Simulation summary

monoclinic V4Fe (C2/m, No. 12) by r²SCAN => field gradient Vzz (Fe) 0.94 ×10²¹ V/m², field gradient's asymmetry (Fe) 0.71
K2BiGaI6 (R3) by r2SCAN+rVV10 => electrons per atom (filled shells, K 3p) 6.0, band centre from the valence band top (filled shells, K 3p) -14.03 eV, electrons per atom (filled shells, Bi 6s) 2.0, band centre from the valence band top (filled shells, Bi 6s) -11.21 eV, electrons per atom (filled shells, Bi 6p) 2.3, electrons per atom (filled shells, Ga 4s) 1.9